Simulation summary

| formula | symmetry | case | functional | heat of formation [eV per atom] |
|---|---|---|---|---|
| PbLu2Se4 | #12 | - | r2SCAN+rVV10 | -1.67 |
| BaLu2S2I4 | #12 | - | PBE | -1.66 |
| PaHf2O6 | P42/mnm | - | PBE | -3.38 |
| Na2PtO3 | #70 | - | r2SCAN | -1.33 |
| KTlF4 | #141 | - | optB86b-vdW | -2.24 |
| CaFeO2Cl | #11 | - | r2SCAN+U | -2.32 |
| MnIrSi | Pnma | - | PBE | -0.52 |
| ScRhPd8 | #38 | - | PBE | -0.31 |
| Ti3VB5O | Cmcm | no spin | r2SCAN | -1.37 |
| Li2Sn | P-3m1 | - | r2SCAN | -0.40 |
| KSb(AsO4)2 | #164 | - | PBE | -1.26 |
| Li2IrSb | #129 | - | r2SCAN | -0.39 |
| Re7CoN2 | #12 | - | r2SCAN | -0.05 |
| KCaFe4As4 | P4/mmm | - | r2SCAN | -0.47 |
| Li2PbGeI6 | #2 | - | r2SCAN | -0.82 |
| Cu2HfTe3 | C2/m | - | r2SCAN+rVV10 | -0.46 |
| Fe3O4Br | #9 | - | PBE | -1.08 |
| SbAs3Se6 | #4 | - | r2SCAN | -0.17 |
| Sr(OH)Cl·2H2O | Cm | - | r2SCAN+rVV10 | -1.59 |
| Au12S5Br2 | #121 | - | r2SCAN+rVV10 | -0.04 |
| TaZn5Ga3 | #63 | - | r2SCAN | -0.04 |
| Ca2FeO3Br | #129 | - | r2SCAN | -2.52 |
| NbNSe | #59 | - | r2SCAN | -0.96 |
| NpMgGe | P4/nmm | - | PBE | -0.11 |
| Cs2NiAs2 | #14 | - | r2SCAN | -0.34 |
| GdFeNi5Si4 | Amm2 | - | r2SCAN | -0.60 |
| chlorine trifluoride oxide (ClOF3) | #11 | - | r2SCAN+rVV10 | -0.58 |
| Ti2SnSb3 | Cmcm | - | r2SCAN | -0.36 |
| Sr2AgFeO5 | #46 | - | r2SCAN+U | -1.96 |
| ScTiO3 | #148 | NM calculation | r2SCAN | -3.42 |
| CsLuSn2Se6 | #1 | - | HSEsol | -0.93 |
| TlNiO3 | R3 | - | r2SCAN+U+rVV10 | -0.88 |